First-principles data

C54 TiSi2 (Fddd), Ga migration by the vacancy mechanism, path: the lowest for long-range travel along one line, on Ti's site, paired with a vacancy of Ti
functional: GGA-PBEsol
remark: a rival form or path lies close; not checked against measurements
diffusion barrier at -1.5% volume change under isotropic (hydrostatic) strain: 3.962 eV
diffusion barrier at +1.5% volume change under isotropic (hydrostatic) strain: 3.663 eV
migration energy at -2% biaxial strain in the (001) plane: 4.077 eV
migration energy at +2% biaxial strain in the (001) plane: 3.514 eV
E<sub>m</sub> under [100] uniaxial stress at -1% strain: 3.825 eV
E<sub>m</sub> under [100] uniaxial stress at +1% strain: 3.788 eV

atomic ruthenium adsorbed as a layer on Al-terminated RuAl(100), A = 1.07 nm²
functional: rev-vdW-DF2
WF at 0.9 per nm²: 3.56 eV
average QTAIM (Bader) charge per adsorbate at 0.9 nm⁻²: -1.99 e

Rh5 Zr3 (Cmcm), r2SCAN-relaxed structure, b < c < a
functional: HSE06 + Boltzmann transport with a constant mean free path
remark: the same calculation in r2SCAN missed its lab check
apparent carrier concentration from the magnitude of the mean Hall coefficient at 295 K: 5.17 ×10²² cm⁻³
carrier Hall mobility normalised to a mean free path of 1 nm at 295 K: 0.453 cm²/Vs

amorphous InGaZnO4, Ga atom (bonded to 5 O; to 6 O without the defect; 2.13 Å from the defect) at an O vacancy (charge +2; the missing O was bonded to 2 In and 1 Ga; nearest metals Ga at 2.1 Å, In at 2.5 Å, In at 2.5 Å, Ga at 2.6 Å and Ga at 3.3 Å)
functional: r²SCAN
remark: not checked against measurements; a learned potential made the glass; without the cell's charged background, about 0.2 eV higher per unit of positive charge; with the core hole its sign may differ
initial-state Ga 1s core-level binding energy shift relative to the Ga average in the defect-free film: 0.03 eV
initial-state Ga 1s core-level binding energy shift relative to the same atom in the defect-free structure: 0.47 eV